We ran DFT-PBE on Fe2Mo (space group P63/mmc) (-1% uniaxial strain along [11-20]) (remark: doubtful) and found that its magnetization M is 0.4 μB/atom.
We ran DFT-PBEsol on RbCuAlN2 (space group P-4m2) and found that its magnetization M is 0.1 μB/atom.
When orthorhombic F4Hg2NiO (space group Cmc2_1) is calculated with DFT (r2SCAN), the magnetization M is 0.2 μB/atom.
When tetragonal Cr2MgO4 (space group I4_1/amd) (biaxially strained by +2% in the (001) plane) is calculated with DFT-PBEsol, the magnetization M is 0.0 μB/atom.
We ran DFT-PBE on monoclinic Co2Fe3Ni (space group P2/m) and found that its magnetization M is 2.1 μB/atom.
We ran DFT (r2SCAN) on monoclinic Fe3MgO8Si2 (space group C2/m) and found that its magnetization M is 0.0 μB/atom.
When monoclinic FeP2S6V (space group C2) (biaxially strained by +2% in the (001) plane) is calculated with r2SCAN+rVV10, the magnetization M is 0.1 μB/atom.
When trigonal As6Au12Eu2P (space group P-3) is calculated with PBE+U, the magnetization M is 0.7 μB/atom.
We ran DFT-PBEsol on monoclinic Se5TaV (space group P2/m) and found that its magnetization M is 0.1 μB/atom.
When hexagonal Fe5Si3 (space group P6_3/mcm) ((0001)-plane biaxial strain: -3.6%, cell clamped out of plane) is calculated with DFT (LDA), the magnetization M is 0.8 μB/atom. In the lab, unstrained Fe5Si3 (D8_8 (Mn5Si3 type), P63/mcm) shows a saturation moment per atom of 0.606 μB (0 K).
We ran DFT-PBEsol on tetragonal GeNi2O4 (space group I-42m) and found that its magnetization M is 0.6 μB/atom.
We ran PBEsol0 on orthorhombic FeLi2O3 (space group Cmc2_1) (biaxially strained by -2% in the (100) plane) and found that its magnetization M is 0.0 μB/atom.
When cubic FeGa4MgO8 (space group F-43m) (at p = 9 GPa) is calculated with DFT-PBEsol, the magnetization M is 0.3 μB/atom.
When rhombohedral GeMnO3 (space group R3c) ((0001)-plane biaxial strain: -3.6%, cell clamped out of plane) is calculated with DFT-PBE, the magnetization M is 0.0 μB/atom.
We ran DFT-PBEsol on cubic CaHoPd2 (space group Fm-3m) (biaxially strained by +1.5% in the (001) plane) (remark: not the ground state) and found that its magnetization M is 0.9 μB/atom.
We ran DFT-PBEsol on DyBi2O4I (space group P4/mmm) and found that its magnetization M is 0.6 μB/atom.